crystal	symmetry	case	method	E<sub>vac</sub> − E<sub>VBM</sub> [eV]
C<sub>12</sub>H<sub>12</sub>Cl<sub>4</sub>Cu<sub>2</sub>N<sub>6</sub>	C2/c, monoclinic	(001) surface, H termination above CH, H (out of CuH), C (out of C<sub>2</sub>H), C, Cl, N, C, CH (out of C<sub>2</sub>H), Cu (out of CuH), C and NH<sub>2</sub>Cl, from the bulk band edges	r²SCAN+rVV10	5.2
β-lithium metatitanate	-	(13-3) surface, Li<sub>2</sub>TiO<sub>3</sub> termination above Li<sub>2</sub>TiO<sub>3</sub>, from the bulk band edges	DFT-r2SCAN	6.4
chalcopyrite CuGaTe2	I-42d	(001) surface, ending in half a plane of Te over CuGa, from the bulk band edges	DFT-HSE06	4.7
CdSb<sub>2</sub>	I4<sub>1</sub>22, tetragonal	(100) surface, a half-occupied layer of Cd termination above Sb, from the bulk band edges	DFT-HSE06	4.7
C<sub>22</sub>H<sub>34</sub>Co<sub>2</sub>N<sub>2</sub>O<sub>20</sub>	P-1, triclinic	(100) surface, O (out of CO) termination above a half-occupied layer of H, CO, O, a half-occupied layer of H, H, C (out of CO) and C, from the bulk band edges	r²SCAN+rVV10	5.4
B20 ruthenium monosilicide	-	(110) surface, Si termination above RuSi, from the bulk band edges	DFT-r2SCAN	5.2
ordered Ba<sub>0.25</sub>Sr<sub>0.25</sub>Ca<sub>0.5</sub>Se	P2/m, monoclinic	(31-1) surface, BaSrCa<sub>2</sub>Se<sub>4</sub> termination above BaSrCa<sub>2</sub>Se<sub>4</sub>, from the bulk band edges	r²SCAN+rVV10	4.8
magnesium tetraboride (MgB<sub>4</sub>)	Pnma, orthorhombic	(100) surface, MgB termination above 2 B, from the bulk band edges	DFT-HSE06	2.8
Na2Hf(OH)6	R-3	(10-14) surface, ending in H over OH, NaOH and O, from the bulk band edges	r²SCAN+rVV10	5.6
MgAlON	Pca21	(110) surface, ending in AlN over AlN, from the bulk band edges	DFT-HSE06	6.5
olivine-type Mg2SiS4	Pnma	(121) surface, ending in S over 2 S, from the bulk band edges	DFT-HSE06	7.3
C28H26Mn2N4O10	P-1	(110) surface, ending in H over MnCH, from the bulk band edges	r²SCAN+rVV10	5.1
SnTe<sub>2</sub>S<sub>6</sub>	C2/m, monoclinic	(20-1) surface, 2 S termination above S, from the bulk band edges	r²SCAN+rVV10	6.1
ordered Zr<sub>0.75</sub>Ti<sub>0.25</sub>O<sub>2</sub>	I-42m, tetragonal	(112) surface, 2 O termination above O, from the bulk band edges	DFT-HSE06	8.3
Gd<sub>11</sub>Y<sub>5</sub>O<sub>24</sub>	C2, monoclinic	(110) surface, YO<sub>3</sub> termination above 2 Gd, from the bulk band edges	DFT-r2SCAN	4.8
Be2Sn2AsP3	C2	(11-1) surface, ending in P over BeSn, from the bulk band edges	DFT-r2SCAN	5.3